Computed values

1. BaTiAsPO8 (P3): HSE06 (remark: doubtful: it includes the strain energy of another functional's geometry) ΔH_mix relative to BaTiAs2O8 (P-3) and BaTiP2O8 (P-3) 4.820 meV atom⁻¹